single Ag-for-Si substitution 2.8 Å deep in the Si/Ti-terminated C54-TiSi2(131) slab, axes a < b < c by r2SCAN+rVV10 on rescaled rev-vdW-DF2 geometries (remark: the same calculation in rev-vdW-DF2 missed its lab check on pure metals) => E_sub (Ag replacing Si, solid Ag and Si as references) 2.21 eV, ΔE_seg (this site minus the equivalent site at 4.6 Å depth) -0.22 eV
substitutional Ru at a top-layer Si site of the Si/Ti-terminated TiSi(210) surface, axes b < c < a by RPBE on rescaled rev-vdW-DF2 geometries (remark: the same calculation in rev-vdW-DF2 missed its lab check on pure metals) => E_sub (Ru replacing Si, solid Ru and Si as references) 1.57 eV, ΔE_seg (this site minus the equivalent site at 5.0 Å depth) 0.15 eV
one Rh atom filling a single Si vacancy in the uppermost plane of the Ni/Si-terminated NiSi (111) facet, axes b < a < c, Rh relaxes off the site by r2SCAN+rVV10 on rescaled rev-vdW-DF2 geometries (remark: the same calculation in rev-vdW-DF2 missed its lab check on pure metals; a host atom moved far off its site) => E_sub (Rh replacing Si, solid Rh and Si as references) 0.80 eV, ΔE_seg (this site minus the equivalent site at 4.9 Å depth) -0.98 eV
Sc-doped stepped Rh(211) (one dopant atom on the Rh site 2.2 Å below the surface) by r2SCAN+rVV10 on rescaled rev-vdW-DF2 geometries (remark: the same calculation in rev-vdW-DF2 missed its lab check on pure metals; the slab may have a lower magnetic state) => E_sub (Sc replacing Rh, solid Sc and Rh as references) -2.54 eV, ΔE_seg (this site minus the equivalent site at 4.5 Å depth) -0.59 eV